Computed values

BaPdF6 (barium hexafluoropalladate) (Fm-3m, No. 225) was studied in PBEsol (remark: doubtful), where its harmonic average of the effective mass of holes over crystal directions equals 7.084 m_e.

BaBiSbO6 (P312, No. 149) was studied in r2SCAN (remark: doubtful), where its harmonic average of the effective mass of holes over crystal directions equals 5.079 m_e.

Within r2SCAN+D3(BJ), ordered Mg0.5Hg0.25Zn0.25Te0.5Se0.5 (Pmm2, No. 25) is found to have a harmonic average of the effective mass of holes over crystal directions of 0.344 m_e.

Within r2SCAN+rVV10, SrVAsO6 (P312, No. 149) (remark: doubtful) is found to have a harmonic average of the effective mass of holes over crystal directions of 5.945 m_e.